DFT results

According to r2SCAN+rVV10, S1 Se2 [C2] has an enthalpy of formation of 0.03 eV per atom.

At the DFT (r2SCAN) level, S5 Si1 Tm5 [C2/m] shows an enthalpy of formation of -2.11 eV per atom.

According to r2SCAN+U, Ti9W2O24 [C222] has an enthalpy of formation of -3.01 eV per atom.

At the DFT (r2SCAN) level, In1 Sn1 Ti2 [I4/mmm] shows an enthalpy of formation of -0.26 eV per atom.

At the r2SCAN+rVV10 level, Cs2 O9 Zr4 [R-3m] shows an enthalpy of formation of -3.31 eV per atom.

At the DFT (PBEsol) level, Cs1 Ge1 Hf1 N3 Sc3 [Cmcm] shows an enthalpy of formation of -1.43 eV per atom.

According to DFT (r2SCAN), As2 Rh2 Tl1 [P4/nmm] has an enthalpy of formation of -0.23 eV per atom.

According to DFT (r2SCAN), Ac4SbAs2N [I-42d] has an enthalpy of formation of -1.54 eV per atom.

According to r2SCAN+U+rVV10, F20 Mo3 Na2 [P-3] has an enthalpy of formation of -2.62 eV per atom.

At the r2SCAN+rVV10 level, Se1 Te2 [P6_3mc] shows an enthalpy of formation of 0.04 eV per atom.

According to DFT (r2SCAN), Cs1 Te2 Y1 [R-3m] has an enthalpy of formation of -1.67 eV per atom.

According to DFT (r2SCAN), Al2 Ga6 N10 Na1 Ta1 [R3m] has an enthalpy of formation of -0.91 eV per atom.

At the DFT (r2SCAN) level, α2-Au3Zn shows an enthalpy of formation of -0.15 eV per atom.

At the r2SCAN+rVV10 level, Ir2 Si2 Sn1 [I4/mmm] shows an enthalpy of formation of -0.33 eV per atom.

According to DFT (r2SCAN), In1 Pa1 Pt2 [P6_3/mmc] has an enthalpy of formation of -0.91 eV per atom.

According to DFT (r2SCAN), Li2 S8 Sn2 Zn3 [P-4] has an enthalpy of formation of -0.90 eV per atom.